Task: estimate the WC result for AgCu2In (P4/mmm).
Answer: DOS within ~0.4 eV of EF 0.267 states/eV per atom, Hill-averaged shear modulus GH 34.85 GPa, E_VRH 95.54 GPa and frequency of the highest optical mode at Γ in the computed cell 206.5 cm-1

Task: estimate the PBEsol result for MnSi2W (Amm2).
Answer: E_f -0.13 eV per atom

Q: What does PBE give for MoN4WZr2 (P-6m2) (superlattice period 1 + 1)?
A: The DOS within ~0.4 eV of EF is 0.425 states/eV per atom.

Task: estimate the PBEsol result for tetragonal BaO2 (I4/mmm).
Answer: calculated VBM–CBM gap 2.09 eV